First-principles data

low-density a-InGaZnO4 (ρ = 4.75 g/cm³), O atom (neighbours Ga at 1.83 Å (which has 4 O), Ga at 1.93 Å (5 O), Ga at 1.99 Å (5 O); 2.71 Å from the defect) at an O vacancy (charge +2; the missing O was bonded to 1 In and 2 Ga; nearest metals In at 2.0 Å, Ga at 2.7 Å, Ga at 3.0 Å, Ga at 3.2 Å and Ga at 3.7 Å)
functional: r²SCAN with a full core hole
remark: such values missed their lab check; a learned potential made the glass; includes a lasting rearrangement of the glass
shift of the onset of the O K-edge absorption (relative to the same atom without the defect): -0.64 eV
shift of the centroid of the O K-edge absorption (relative to the same atom without the defect): 0.14 eV

amorphous Ga-Zn oxide (Ga:Zn = 5:1), O atom (of a hydroxyl; neighbours Ga at 1.96 Å (which has 5 O), Ga at 1.97 Å (5 O); H at 1.005 Å; 1.01 Å from the defect) at interstitial H (charge +1; as a hydroxyl; nearest metals Ga at 2.3 Å, Ga at 2.4 Å, Ga at 2.5 Å, Ga at 2.6 Å and Ga at 3.4 Å)
functional: r²SCAN with half a core hole
remark: such values missed their lab check; a learned potential made the glass; includes a lasting rearrangement of the glass
shift of the onset of the O K-edge absorption (relative to the same atom without the defect): 1.61 eV
shift of the centroid of the O K-edge absorption (relative to the same atom without the defect): 1.30 eV